With PBEsol on HSE06 geometries, we obtain for Zr-site Sr neighboring Zr-site Si in monoclinic ZrO<sub>2</sub> (charge -1, spin 1/2, about C1 symmetry, nucleus: Sr with 8 O at 2.27 to 3.05 Å, part of the defect, 4.59 Å from the atom with the most spin) (remark: this charge is never the stable one; the isotropic part lacks core polarization) an isotropic ⁸⁷Sr hyperfine coupling constant of -2.62 MHz and an axial part (A∥ − A<sub>iso</sub>)/2 of the ⁸⁷Sr hyperfine interaction of -1.61 MHz. With PBEsol ΔSCF on HSE06 geometries, we obtain for an O atom (bonded to 1 H at 0.99 Å, 1 Zn at 1.97 Å and 1 In at 2.16 Å; bonded to the added H; 6.3 Å into the amorphous InGaZn4O7 from the interface) at N on O's site with added H (charge +3; spin moment 1 μB; 5.8 Å into the amorphous InGaZn4O7 from the interface) in a stack of all-amorphous Al<sub>2</sub>O<sub>3</sub>-on-InGaZn<sub>4</sub>O<sub>7</sub> stack (remark: atoms' shifts narrowly missed their lab check; one small model of the interface; includes a wider rearrangement of the stack; atoms move off their sites) an O 1s binding energy shift due to initial-state effects, relative to the line averaged over the interior of the amorphous InGaZn<sub>4</sub>O<sub>7</sub> before the defect is introduced of 0.89 eV and an O 1s CLS, screening part (ref. mean line inside defect-free a-InGaZn<sub>4</sub>O<sub>7</sub>) of 0.68 eV. With HSE06 on r2SCAN geometries, we obtain for the recoil ejection of H from the surface of initially bare Si(100), with buckled dimers (p(2×2)), then modified (added HF: 3.4 per nm²) (kick along the outward normal to the H atom, which has 1 H-Si bond to the surface and lies 0.08 Å below the highest atom, 1.18 nm² cell at 0 K) (remark: the same calculation in r2SCAN missed its lab check on differences between elements' cohesive energies) an energy to remove a neutral H atom to infinity without relaxation of 3.48 eV. Calculations on a Si atom (in Cl3Si; bonded to 3 Cl, and to Ti of the surface) of the adsorbed product of the step SiCl3* → SiCl2* + Cl* (earlier: Si2Cl6 dissociates at its bond to SiCl3; SiCl3 = trichlorosilyl) on pristine TiN (100) facet (adsorption density 0.86 nm⁻²) with r2SCAN ΔSCF on r2SCAN+rVV10 geometries (remark: its lab check passed, but had no case like this; the program warned about the relaxation's electronic state; the product may have lower forms) yield a binding energy of the Si 2p3/2 photoemission line (zero at the Fermi level, calibrated using one measured line) of 101.90 eV. Calculations on the aqueous cleavage of the Si-Cl bond of Si(SiH3)3-Cl (a cluster model of silicon after a halogen's etch) by HO2⁻ (keeping its O-O bond) (3 further explicit waters, etchant at 1 mol/L, associative path) with PBE0-D3(BJ)/SMD//B3LYP-D4 (remark: this method missed its lab check; rough, as its top isn't a saddle) yield an effective activation Gibbs energy at 25 °C (maximum rise above the lowest preceding minimum, reactants included) of 24.1 kJ/mol and a log10 of the per-bond transition state theory rate in s⁻¹ at 25 °C in 1 M etchant of 8.6. Calculations on O-site F neighboring O-site F in cubic Y<sub>2</sub>O<sub>3</sub> (charge -1, spin 1/2, about C1 symmetry, nucleus: Y with 6 O at 2.24 to 2.37 Å, 3.74 Å from the atom with the most spin) with PBEsol on HSE06 geometries (remark: hardly checked against measurements for such a metal; the orbital term is left out, and may be large; the isotropic part lacks core polarization) yield a ⁸⁹Y Fermi contact coupling a<sub>iso</sub> of -17.2 MHz and an anisotropic ⁸⁹Y hyperfine parameter b (A∥ = a + 2b) of -2.52 MHz. Calculations on Al(CH<sub>3</sub>)<sub>2</sub>Cl* on Al/Cu-terminated η2-CuAl(001), Miller indices in the b < c < a setting with detailed balance with unit sticking on rev-vdW-DF2 (remark: this method missed its lab check on binding energies) yield a log10(k<sub>des</sub>/s⁻¹) at 200 °C of 1.6, a log10(k<sub>des</sub>/s⁻¹) at 300 °C of 4.4 and a log10(k<sub>des</sub>/s⁻¹) at 400 °C of 6.4. Calculations on SiH3SiHSiH3 adsorbed on Si-terminated Mo5Si3(110) with optB88-vdW//rev-vdW-DF2 (remark: the same calculation in rev-vdW-DF2 missed its lab check) yield a formation energy (reference species: SiH<sub>4</sub>(g), H<sub>2</sub>(g)) of -1.32 eV. With r2SCAN ΔSCF on HSE06 geometries, we obtain for an O atom (bonded to 3 Al at 1.75 to 1.89 Å; 2.7 Å from the defect's centre; 2.6 Å into the amorphous Al2O3 from the interface) at an O vacancy with 2 N in place of 2 O beside it (charge +2; 0.6 Å into the amorphous Al2O3 from the interface) in a stack of all-amorphous Al<sub>2</sub>O<sub>3</sub>-on-InGaZnO<sub>4</sub> stack (remark: atoms' shifts narrowly missed their lab check; one small model of the interface; includes a wider rearrangement of the stack; an unsure alignment; atoms move off their sites) a change in the same atom's O 1s binding energy on introducing the defect of 0.33 eV. Calculations on Ag on Ti's site in rutile TiO2 in P42/mnm (charge -3, atom: Ti with 6 O at 1.85 to 2.02 Å, 2.9 Å from the defect) with HSE06 ΔSCF on r2SCAN geometries (remark: such values missed their lab check, which had only other elements) yield a change in titanium 2p binding energy from its perfect-crystal value of -0.68 eV. Calculations on CH3CH2CH2 adsorbed on Al/Cu-terminated θ-CuAl2(101) with optB88-vdW//rev-vdW-DF2 (remark: the same calculation in rev-vdW-DF2 missed its lab check) yield a formation energy (reference species: CH<sub>4</sub>(g), H<sub>2</sub>(g)) of 1.43 eV. With transition-state theory on PBEsol, we obtain for a single In adatom at an A step (with a square microfacet) of Pt(111) (remark: the same calculation in r2SCAN+rVV10 missed its lab check on barriers) a hop frequency per pathway on the terrace at 25 °C of 2.5e+10 s⁻¹ and a hop frequency per pathway on the terrace at 100 °C of 5.5e+10 s⁻¹. With r2SCAN+rVV10, we obtain for the reaction Zn-O + H2 → Zn-H + H-O of one molecule with one Zn-O bond in amorphous-phase Zn<sub>2</sub>SiO<sub>4</sub> (barrier top at a typical 1.87 Å bond, attacked Zn 4-fold coordinated by O, leaving O bound to 1 Si and 2 Zn at 111° and 127° to the bond) (remark: a learned potential made the glass; reducing the cations instead may be far more favourable) an imaginary frequency ω<sub>i</sub> of the unstable mode in an otherwise rigid glass of 711 cm^-1, a separation between the Zn under attack and the departing O of 2.29 angstrom, a distance between the attacked Zn and the attacking H of the molecule of 1.64 angstrom, a distance between the molecule's attacking and transferred hydrogen atoms of 1.03 angstrom and an interatomic distance between the departing O and the migrating H of 1.20 angstrom. With HISS, we obtain for antisite Si on the N sublattice neighboring Si-site Al in beta-Si<sub>3</sub>N<sub>4</sub> in P6<sub>3</sub>/m (3-fold Si-coordinated N site, mean distance 1.74 Å, total magnetic moment 0 μB for q = 0 and 1 μB for q = -1, metastable configuration for q = 0) (remark: a lower electronic state was found; one charge is never the lowest (negative U); the pair isn't bound at some charges; one vibration describes it poorly; such barriers missed their lab check, and real ones can be far lower) an electron capture barrier E<sub>b</sub> (classical, CCD, initial charge state q = 0) of 1.24 eV and a ΔE<sub>b</sub> for e⁻ capture (Marcus), initial charge state 0 of 0.59 eV. Calculations on an interstitial Ni atom in MgAl<sub>2</sub>O<sub>4</sub> spinel with HSE06 hybrid DFT (remark: a lower state may be missing; less sure for a partly filled d or f shell; the host's gap may be too narrow; this method missed its lab check) yield a (+2/+1) double donor level above the valence band of 3.95 eV, a (+2/+1) double donor level below the conduction band of 3.23 eV, a (+1/0) donor level above the valence band of 5.31 eV and a (+1/0) donor level below the conduction band of 1.87 eV. With RPBE on rescaled PBEsol geometries, we obtain for the step along [-12-10] on the (10-10) surface of Co in P63/mmc (unreconstructed, terrace ending in a close pair of planes, one layer high, from the vicinal (40-41) surface with terraces 15.8 Å wide, lowest-energy edge termination in PBEsol, whose least coordinated atom is Co with 8 neighbours) (remark: the same calculation in r2SCAN+rVV10 missed its lab check) a step formation energy E<sub>step</sub> per unit cell along the step of 268 meV and a ledge energy per unit length of 106.4 meV/Å. With HSE06 hybrid DFT, we obtain for Nb on Ga's site in wurtzite GaN in P63mc (in its lowest form at each charge) (remark: not checked against measurements) a relaxation volume ΔV<sub>rel</sub> of the +1 charge state, Fermi energy at the valence band edge of 5.9 Å³, a ΔV<sub>rel</sub> (q = +1, E<sub>F</sub> = E<sub>C</sub>) of 12.0 Å³, a slope of defect formation energy vs. (001) biaxial tensile strain, charge state +1, Fermi level at VBM of -178 meV/%, a strain derivative of the defect formation energy for uniaxial stress along [100] (tensile strain positive), charge state +1, E<sub>F</sub> at the VBM, minimum over defect orientations of -68 meV/% and an upper limit over orientations of the formation energy vs. tensile strain slope, uniaxial stress along [100], charge +1, Fermi energy at the valence band edge of -44 meV/%. Calculations on an In atom (bonded to 4 O; 3.05 Å from the defect) at an O vacancy holding two H (charge +2; as one H on metal and a hydroxyl; the missing O was bonded to 4 In; nearest metals In at 1.9 Å, In at 2.0 Å, In at 2.4 Å, In at 2.6 Å and In at 3.3 Å) in amorphous In-Zn oxide (In:Zn = 2:1) with HSE06 on r2SCAN geometries (remark: such values missed their lab check, which had only other elements; a learned potential made the glass; includes a lasting rearrangement of the glass) yield a ¹¹⁵In quadrupole coupling C_Q (eQV_zz/h) of -356 MHz. Calculations on a Ga atom (bonded to 4 O; 3.39 Å from the defect) at interstitial H (charge -1; as a hydroxyl; nearest metals Ga at 2.5 Å, Ga at 2.6 Å, Ga at 2.8 Å, Ga at 3.0 Å and Ga at 3.2 Å) in In-Ga-O in the amorphous phase (In:Ga at. ratio 1:5) with r2SCAN meta-GGA (remark: not checked against measurements; a learned potential made the glass; metals trap two of the electrons, and in HSE06 such forms are almost never as stable as charge +1; includes a lasting rearrangement of the glass; without the cell's charged background, about 0.2 eV higher per unit of positive charge; with the core hole its sign may differ) yield an initial-state gallium 1s core-electron binding energy minus its mean value in the film without defects of 0.14 eV and an initial-state chemical shift of the Ga 1s XPS binding energy from the same atom's defect-free value of -0.02 eV. With transition-state theory on RPBE//r2SCAN+rVV10, we obtain for the reaction OH* + NH3 → NH2* + H2O (surface group's replacement) on α-cristobalite SiO2(101) with 4.9 single silanols per nm² (1.63 nm² cell) (remark: not checked against measurements; a higher saddle may lie on the way) a log_10 k(300 °C) for barrier crossing by the adsorbed reactant (k in s⁻¹) of -6.9 and a log_10 k(400 °C) for barrier crossing by the adsorbed reactant (k in s⁻¹) of -4.3. Calculations on the reaction NiCl<sub>2</sub>* → NiCl* + Cl* on Ni-terminated δ-Ni<sub>2</sub>Si(100) (axes b < a < c) precovered with 11.5 H per nm² (cell cross-section 1.05 nm^2) with r2SCAN+rVV10//rev-vdW-DF2 (remark: the same calculation in rev-vdW-DF2 missed its lab check on clean surfaces' barriers) yield a forward barrier E<sub>a</sub>,fwd, referenced to the adsorbed reactant of 0.39 eV, an apparent activation barrier, referenced to the gas-phase reactant of -2.11 eV and a change in apparent activation energy relative to the clean surface, both measured from the gas phase of 1.36 eV. With RPBE at r2SCAN's lattice, we obtain for Si-site S in 4H-SiC in P6<sub>3</sub>mc (4H polytype, charge -1, Cs symmetry, atom: the defect's S, with 3 C as neighbours) a highest single-atom vibrational wavenumber in a 96-site cell with one k-point and all other atoms frozen of 367 cm^-1. Calculations on Al-site Ti neighboring Al-site Mg in 2H-AlN (charge -1, spin 1/2, about Cs symmetry, nucleus: Al with 4 N at 1.85 to 1.90 Å, 3.18 Å from the atom with the most spin, mean of 2 alike) with HSE06 hybrid DFT (remark: the isotropic part lacks core polarization) yield an a<sub>iso</sub>(²⁷Al) of 11.4 MHz and a ²⁷Al anisotropic hyperfine constant b (A∥ = a + 2b) of 0.96 MHz. With RPBE, we obtain for tetragonal TiAl in P4/mmm (L1₀ structure) a lattice parameter a of 4.024 angstrom and a c-axis lattice parameter of 4.104 angstrom. With r2SCAN+rVV10, we obtain for wurtzite Zn0.67Mg0.33O with Se on 2.08% of the anion sites (stress-free, one quasi-random Zn32Mg16O47Se cell, lowest unconstrained path found for polarization reversal in 48 formula units) (remark: not checked against measurements) a polarisation switching barrier of 61.8 meV per formula unit. With HSE06 on r2SCAN geometries, we obtain for an O atom (bonded to 1 In and 2 Ga at 1.86 to 2.19 Å) in In-Ga-O in the amorphous phase (In:Ga at. ratio 1:2) (defect-free, melt-quenched sample 5) (remark: such values missed their lab check; a learned potential made the glass) a ¹⁷O QCC (C_Q) of 6.38 MHz. Calculations on Ga-site Hf in cubic ordered Ga<sub>0.875</sub>Al<sub>0.125</sub>As in F-43m (ordered alloy, 24g site, CN = 4 (As), mean bond 2.46 Å) with r2SCAN with HSE06 band edges (remark: this method missed its lab check) yield a highest thermodynamically stable charge state of 1 e and a lowest stable charge state q of 0.00 e. Calculations on a surface O atom (bonded to 2 Ga, and to Ga of the adsorbate; 1.7 Å below the adsorbate-free surface's top heavy atom; one of 2 alike) beside the adsorbed product of the step O-H* + O-GaMe2* → (O)2GaMe* + CH4 (earlier: GaMe3 binds at O-H and loses Me as CH4) on hydroxylated (010) face of beta-Ga<sub>2</sub>O<sub>3</sub> bearing 5.8 terminal and 5.8 bridging OH groups per square nanometer (adsorption density 0.73 nm⁻²) with r2SCAN+rVV10 (remark: the product may have lower forms) yield an O-Ga bond length (min) of 1.86 angstrom, an O-Ga bond length (max) of 1.91 angstrom and a length of the O-Ga bond to the adsorbed species of 1.97 angstrom. With r2SCAN+rVV10//rev-vdW-DF2, we obtain for the reaction RhCl(CO)<sub>2</sub>* + Al* → Rh(CO)<sub>2</sub>* + AlCl* on Rh(211) precovered with 5.6 Al per nm² (cell cross-section 1.07 nm^2) (remark: the same calculation in rev-vdW-DF2 missed its lab check on clean surfaces' barriers; the slab's lower magnetic state isn't used) a change in apparent activation energy relative to the clean surface, both measured from the gas phase of 0.78 eV. Calculations on a Cl atom (in BCl; bonded to B) of the adsorbed product of the step O-H* + O-BCl2* → (O)2BCl* + HCl (earlier: BCl3 binds at O-H and loses Cl as HCl) on amorphous InGaZnO<sub>4</sub> surface at a coverage of 6.9 OH per nm² (adsorption density 0.86 nm⁻²) with PBEsol ΔSCF on r2SCAN+rVV10 geometries (remark: its lab check passed, but had no case like this; one small patch, and a learned potential made the glass; the surface is metastable, as it has a lower form; the product may have lower forms) yield an E<sub>B</sub>(Cl 2p3/2) (adsorbate-free surface E<sub>vac</sub> = 0, calibrated to one experimental line) of 203.99 eV. Calculations on CH<sub>3</sub>CH<sub>2</sub>OH* → CH<sub>2</sub>CH<sub>2</sub>OH* + H* on acac-precovered Ru(0001) (2.5 acac/nm²) (1.59 nm² cell, acac: acetylacetonate) with rev-vdW-DF2 (remark: this method missed its lab check on clean surfaces' barriers; any barrier to entering the layer is left out) yield an apparent activation barrier, referenced to the gas-phase reactant of -0.18 eV. Calculations on the gas-phase ligand exchange GaH2(CH3) + AlH3 → GaH3 + AlH2(CH3) with ωB97X-D3(BJ) yield a distance between the newly bonded Ga and H atoms in the first product of 1.57 angstrom, a Mayer bond order of the first product's new gallium–hydrogen bond of 0.96, a Hirshfeld charge of Ga in the first product of 0.40 e, an Al-C bond length in the second product (bond formed by the reaction) of 1.95 angstrom, a Mayer bond order (MBO) of the newly formed Al–C bond in the second product of 1.07 and a Hirshfeld charge of the aluminum atom in the second product of 0.52 e.